DFT results

We ran ωB97M-V/SMD//B3LYP-D4 with no outer waters on the aqueous conversion of [TiOCl2(OH)(H2O)2]⁻ (distorted octahedral, singlet) to [TiOCl2(OH)(H2O)]⁻ (square pyramidal, singlet) (any H2O consumed or released counted as liquid water) (remark: not checked against measurements) and found that its standard Gibbs energy change at 25 °C is -2.3 kJ/mol.
When aqueous-phase [YCl$_{2}$(OH)(H$_{2}$O)$_{4}$] (pent. bipyramidal, mult. = 1) is calculated with ωB97M-V/SMD//B3LYP-D4 with no outer waters, the intrinsic atomic orbital charge on Y is 1.17 e, the mean intrinsic atomic orbital charge per Cl ligand is -0.63 e, the mean intrinsic atomic orbital charge per water ligand is 0.15 e, the intrinsic atomic orbital charge on the hydroxide ligand is -0.50 e and the intrinsic atomic orbital charge on the most positive H is 0.432 e.
We ran r2SCAN+rVV10 on AlCl3 on α-SiO2(0001) (quartz) with 9.7 F/nm² (associative (non-dissociative) adsorption at 0.70 nm⁻²) and found that its shortest bond from adsorbate Al to surface F is 1.96 Å and its largest change in Al-Cl bond length on adsorption is 0.028 Å.
When the reaction P-O + NH3 → P-NH2 + H-O of one molecule with one P-O bond in phosphosilicate glass with one P to eight Si (modelled as Si32P4O74) (at one 1.58 Å bond picked for a low transition state, with the attacked P bonded to 4 O, and the leaving O to 2 P at an angle of 132° to the bond, in the product) is calculated with r2SCAN+rVV10 (remark: the glass is a bond-switching model), the Bader charge of the attacked P is 3.70 e, the Bader charge of the leaving O is -1.45 e, the Bader charge of the molecule's N is -1.65 e and the Bader charge of the transferred H is 0.69 e.
When flat, uncovered fcc-Al(100) surface without adsorbates (surface cell area 128 Å²) is calculated with r2SCAN + Boltzmann transport (remark: this method missed its lab check), the diffuseness 1 - p of electron scattering (share of drift momentum lost, 0 if specular) is 0.075, the added resistivity times thickness per surface of a thick film is 0.85 μΩ cm nm, the diffuseness 1 - p of electron scattering (share of drift momentum lost, 0 if specular) (before relaxation) is 0.071 and the added resistivity times thickness per surface of a thick film (if it were fully diffuse) is 11.31 μΩ cm nm.
We ran CCSD(T)//ωB97X-D3(BJ) on the gas-phase dissociative electron attachment e⁻ + InMe(NHMe) → In(NHMe)⁻ + CH3 (remark: not checked against measurements) and found that its thermochemical threshold energy at 0 K is 0.67 eV.
We ran ωB97X-D3(BJ) on the reactant complex of the gas-phase ligand exchange WH2Cp2 + Al(CH3)3 → WH(CH3)Cp2 + AlH(CH3)2 (multiplicity = 1) and found that its W-H distance (bond that the reaction breaks) is 1.70 Å, its W-H Mayer bond order (bond that the reaction breaks) is 0.74, its Al-C distance (bond that the reaction breaks) is 1.98 Å, its Al-C Mayer bond order (bond that the reaction breaks) is 1.02, its W-C distance (bond that the reaction forms) is 4.02 Å and its W-C Mayer bond order (bond that the reaction forms) is 0.00.
When a free-standing rutile (P42/mnm) SnO$_{2}$(001) slab with 3 cation layers (bare surfaces) is calculated with r2SCAN+rVV10 (remark: not checked against measurements), the mean bond length of O bound to 2 cations (at the surface) is 2.07 Å and the mean Bader charge of O bound to 2 cations (at the surface) is -1.15 e.